Simulation summary

1. wurtzite gallium mononitride (space group P6_3mc), gallium vacancy adjacent to silicon substituting for gallium, in its lowest form at each charge: r²SCAN (remark: not checked against measurements) lowest principal value of the elastic dipole (positive if it expands the crystal) (charge -2, Fermi level at the valence band top) -6.0 eV, middle principal value of the elastic dipole (positive if it expands the crystal) (charge -2, Fermi level at the valence band top) -2.4 eV, highest principal value of the elastic dipole (positive if it expands the crystal) (charge -2, Fermi level at the valence band top) -1.9 eV
2. thermal ALD of Co on Co(0001) from CoCp2, then chd, doses: 10 Pa for 2 s then 100 Pa for 10 s, with 5 s purges, chd: 1,3-cyclohexadiene: a mean-field microkinetic model on r2SCAN+rVV10//rev-vdW-DF2 (worse than guessing on published processes) (remark: this model missed its lab check; the model has no sink for the precursor's carbon, so any that stays limits growth; saturation is unsure, as dense layers rebuild the surface; self-limited growth, with solid C favoured; the cycles swing, perhaps falsely, and their mean is taken) net Co growth per cycle (100 °C) 0.86 atoms/nm²
3. amorphous gallium zinc oxide with an atomic Ga:Zn ratio of 1:2, O atom (bonded to 1 Ga and 2 Zn; 2.83 Å from the defect) at interstitial H (charge +1; as a hydroxyl; nearest metals Ga at 2.4 Å, Zn at 2.4 Å, Zn at 2.5 Å, Zn at 2.9 Å and Zn at 3.0 Å): HSE06 on r2SCAN geometries (remark: such values missed their lab check; a learned potential made the glass; includes a lasting rearrangement of the glass) quadrupole coupling C_Q of ¹⁷O 3.42 MHz
4. amorphous indium zinc oxide with an atomic In:Zn ratio of 5:1, nearest metal to an H on metal at an O vacancy holding one H (charge -1; with two electrons trapped on metals): HSE06 on r2SCAN geometries (remark: such values missed their lab check, which had only other elements; a learned potential made the glass; most sites may ionize in a larger cell; some sites aren't minima in HSE06; most sites are probably less stable than at charge +1) size of the quadrupole coupling C_Q of ¹¹⁵In (mean over 11 sites where that is In) 311 MHz, size of the quadrupole coupling C_Q of ¹¹⁵In (lowest of 11 sites where that is In) 160 MHz, size of the quadrupole coupling C_Q of ¹¹⁵In (highest of 11 sites where that is In) 448 MHz, scatter (1σ) of the size of the quadrupole coupling C_Q of ¹¹⁵In (over 11 sites where that is In) 107 MHz, size of the quadrupole coupling C_Q of ¹¹⁵In (mean over the 7 sites where it's bonded to 4 O and 1 H) 342 MHz, size of the quadrupole coupling C_Q of ¹¹⁵In (mean over the 3 sites where it's bonded to 5 O and 1 H) 194 MHz